DFT results

ScRh₃Zn₂ (P3̄m1) by r²SCAN → mean ε2 over 800–2500 nm (interband only, no Drude term) 22
TmAgPb (P-62m) by r²SCAN → mean ε2 over 800–2500 nm (interband only, no Drude term) 23
LaPtGa₆ (P4/mmm) by r²SCAN → mean ε2 over 800–2500 nm (interband only, no Drude term) 38
Y₇In₃N₂ (Cmmm) by r²SCAN → mean ε2 over 800–2500 nm (interband only, no Drude term) 17
Sc₅Pd₉Si₇ (P6̄) by r²SCAN → mean ε2 over 800–2500 nm (interband only, no Drude term) 33
LaGaSi (I4₁md) by r²SCAN → mean ε2 over 800–2500 nm (interband only, no Drude term) 35
Ti₅TaFe₄ (P4/mmm) by r²SCAN → mean ε2 over 800–2500 nm (interband only, no Drude term) 31
Sc₆SiS₅ (C2/m) by r²SCAN → mean ε2 over 800–2500 nm (interband only, no Drude term) 7.1
Rh₈Pt₂Sn (C2/m) by r²SCAN → mean ε2 over 800–2500 nm (interband only, no Drude term) 108
TaNiIrGa (I4̄m2) by r²SCAN → mean ε2 over 800–2500 nm (interband only, no Drude term) 21
VCuGe₂ (P4/nmm) by r²SCAN → mean ε2 over 800–2500 nm (interband only, no Drude term) 29
ZrCoNi₂ (P4/mmm) by r²SCAN → mean ε2 over 800–2500 nm (interband only, no Drude term) 23
Mg₆Ga₅N (R3̄c) by r²SCAN → mean ε2 over 800–2500 nm (interband only, no Drude term) 30
Sc₄Mg₃In₂ (P3̄m1) by r²SCAN → mean ε2 over 800–2500 nm (interband only, no Drude term) 40
TiNbP (Pnma) by r²SCAN → mean ε2 over 800–2500 nm (interband only, no Drude term) 48
MgZrPt₆ (P4/mmm) by r²SCAN → mean ε2 over 800–2500 nm (interband only, no Drude term) 29
LaPtCuAl5 (Imm2) by r²SCAN → mean ε2 over 800–2500 nm (interband only, no Drude term) 29
ZrNiCuAl (P6₃mc) by r²SCAN → mean ε2 over 800–2500 nm (interband only, no Drude term) 26
BaMgZn₂Al₂ (P3̄m1) by r²SCAN → mean ε2 over 800–2500 nm (interband only, no Drude term) 23
Sc₆GeP₂Se₃ (C2/m) by r²SCAN → mean ε2 over 800–2500 nm (interband only, no Drude term) 4.6
HfIrPtCu (Pmmm) by r²SCAN → mean ε2 over 800–2500 nm (interband only, no Drude term) 17
Y₃RhPt₂AlSn₂ (Amm2) by r²SCAN → mean ε2 over 800–2500 nm (interband only, no Drude term) 16
Ca8IrSn2 (C2/m) by r²SCAN → mean ε2 over 800–2500 nm (interband only, no Drude term) 19
Hf₃Rh₄Zn (P4/mmm) by r²SCAN → mean ε2 over 800–2500 nm (interband only, no Drude term) 26